Computed values

Calculations on the reaction Hf-N + HF → Hf-F + H-N of one molecule with one Hf-N bond in non-crystalline Hf2Si2O5N2 (at one 2.21 Å bond picked for a low transition state, with the attacked Hf bonded to 3 O and 4 N, and the leaving N to 2 Si and 2 Hf at angles of 94°, 94° and 142° to the bond, before the molecule comes) with r2SCAN+rVV10 (remark: a learned potential made the glass) yield a net atomic charge on the attacked Hf (Bader) of 2.52 e and a Bader charge on the leaving N atom of -2.16 e. Calculations on the reaction Hf-O + HBr → Hf-Br + H-O of one molecule with one Hf-O bond in non-crystalline HfO2 (at one 2.21 Å bond picked for a low transition state, with the attacked Hf bonded to 7 O, and the leaving O to 3 Hf at angles of 93° and 122° to the bond, before the molecule comes) with r2SCAN+rVV10 (remark: a learned potential made the glass) yield a net atomic charge on the attacked Hf (Bader) of 2.66 e and a Bader charge on the leaving O atom of -1.29 e.